First-principles data

crystal & symmetry & theory & result \\
\hline
Al$_{2}$Ir$_{2}$FeMnV$_{2}$ & P$\bar{4}$m2, tetragonal & DFT-r2SCAN & states at Fermi level with spin-orbit coupling 0.23 per eV per atom; cohesive energy with spin-orbit coupling 5.20 eV/atom \\
InZnHf & P$\bar{6}$m2, hexagonal & DFT-r2SCAN & states at Fermi level with spin-orbit coupling 0.32 per eV per atom \\
In$_{2}$Pd$_{9}$Sb & P4/mmm, tetragonal & DFT-r2SCAN & states at Fermi level with spin-orbit coupling 0.53 per eV per atom \\
Au$_{3}$Ti$_{4}$Zr$_{2}$N$_{3}$ & C2/c, monoclinic & DFT-r2SCAN & states at Fermi level with spin-orbit coupling 0.52 per eV per atom \\
AuPd$_{9}$Ta$_{2}$ & P4/mmm, tetragonal & DFT-r2SCAN & states at Fermi level with spin-orbit coupling 0.20 per eV per atom \\
Mn4AlSnC2 & P-6m2 & DFT-r2SCAN & states at Fermi level with spin-orbit coupling 0.51 per eV per atom \\
SbSe$_{2}$ & Cmcm, orthorhombic & r2SCAN+rVV10 & states at Fermi level with spin-orbit coupling 0.45 per eV per atom \\
VTa$_{4}$Si$_{3}$ & I4/mcm, tetragonal & DFT-r2SCAN & states at Fermi level with spin-orbit coupling 0.40 per eV per atom; cohesive energy with spin-orbit coupling 6.73 eV/atom \\
Au$_{4}$Pd$_{3}$Mn$_{2}$ & C2/m, monoclinic & DFT-r2SCAN & states at Fermi level with spin-orbit coupling 0.31 per eV per atom \\
PdPt2Zn & Cmmm & DFT-r2SCAN & states at Fermi level with spin-orbit coupling 0.77 per eV per atom \\
Cd$_{3}$Au$_{10}$Y$_{4}$ & Cmce, orthorhombic & DFT-r2SCAN & states at Fermi level with spin-orbit coupling 0.41 per eV per atom \\
CaIrIn & P-62m & DFT-r2SCAN & states at Fermi level with spin-orbit coupling 0.42 per eV per atom \\
ZnPtVTi & F$\bar{4}$3m, cubic & DFT-r2SCAN & states at Fermi level with spin-orbit coupling 0.03 per eV per atom; cohesive energy with spin-orbit coupling 4.62 eV/atom \\
Au$_{4}$RhY$_{5}$ & P4/mmm, tetragonal & DFT-r2SCAN & states at Fermi level with spin-orbit coupling 0.51 per eV per atom \\
AuPtTi & P4/nmm, tetragonal & DFT-r2SCAN & states at Fermi level with spin-orbit coupling 0.40 per eV per atom \\
AlCu$_{5}$Pt$_{2}$ & Pbam, orthorhombic & DFT-r2SCAN & states at Fermi level with spin-orbit coupling 0.24 per eV per atom; cohesive energy with spin-orbit coupling 4.53 eV/atom \\